r2SCAN+SOC gives SnGe4Pb7 (P3m1) an E_form of 0.3 eV/atom.
r2SCAN gives Ag2Se3Mo3O16 (C2) a mean first-shell distance ⟨R⟩ for the Se site of 1.772 Å.
r2SCAN gives MgScNO (P4/mmm) (at 10 GPa) a lowest zone-center optical phonon frequency (negative if imaginary) of 271.5 1/cm, a direction-averaged lattice contribution to the thermal conductivity at room temperature of 39.49 W m⁻¹ K⁻¹, a lattice thermal conductivity perpendicular to the c axis at room temperature of 40.03 W m⁻¹ K⁻¹, a c-axis lattice thermal conductivity at room temperature of 38.42 W m⁻¹ K⁻¹ and an isotropic average of the lattice thermal conductivity tensor at room temperature in the absence of isotopic disorder of 41.14 W m⁻¹ K⁻¹.
HSE12s predicts that SrCa2Al (P4/mmm) has a C13 of 15.18 GPa, a C33 of 31.03 GPa, a C44 of 17.23 GPa, a νH of 0.217, a vL (polycrystal) of 4.284 km/s and a S-wave velocity of the polycrystalline material of 2.575 km/s.
PBEsol predicts that Rb2AsOF5 (I4mm) (+0.5% biaxial strain in the (110) plane) has a lowest zone-center optical phonon frequency (negative if imaginary) of 41.47 1/cm, an average ε∞ of 2.122 and a n_avg (long-wavelength limit, mean over directions) of 1.457.
r2SCAN gives CaMg2H6 (P4/mmm) a V/N of 12 Å^3/atom.
PET-OMat-S (machine-learned potential) predicts that Cu5Ge (R32) has a modulus of rigidity (Hill average) of 39.81 GPa, an aggregate Young's modulus Y (VRH) of 108.2 GPa, a C11 of 177.6 GPa, a C12 of 119.0 GPa, a C13 of 83.93 GPa and a C33 of 218.3 GPa.
r2SCAN+D3(BJ) predicts that LaH2I (R-3m) has a unit cell dimension a of 4.103 Å, a c lattice constant of 34.16 Å, a D_calc of 5.358 g/cc, a ⟨dNN⟩ of 2.605 Å, a shortest H–X distance (X in the first shell) of 2.376 Å and a longest H bond length in the first coordination shell of 2.762 Å.
AM05 predicts that BaMgCu2P2 (P-3m1) has an electronic density of states near the Fermi level (within about 0.2 eV) of 0.119 states/eV per atom.
r2SCAN gives KNaSrSn (F-43m) a conduction-band effective mass of 0.29 m_0.
LDA predicts that Ti3InAl2 (P4/mmm) has an electronic density of states near the Fermi level (within about 0.2 eV) of 0.851 states/eV per atom.
HSE06 gives MgPb3SnS5 (R3m) a V/N of 24 Å^3/atom.
r2SCAN predicts that Cu2InGaO4 (P-6m2) has a calculated electronic band gap of 0.8 eV.
SOGGA gives CaS3 (Aea2) (remark: without LO-TO splitting) a highest phonon wavenumber at q = 0 (without LO–TO splitting) of 485 1/cm.
PBEsol predicts that SnSi3 (Cmcm) (-0.75% biaxial strain in the (100) plane) has a unit cell dimension a of 8.211 Å, a lattice parameter b of 11.44 Å, a c lattice constant of 3.894 Å, a D_calc of 3.686 g/cc, a ⟨dNN⟩ of 2.419 Å and a shortest Si–X distance (X in the first shell) of 2.365 Å.
PET-OMAD-S (machine-learned potential) predicts that Mg3Cd4S5Se2 (R3m) has an E_form of -0.9 eV/atom.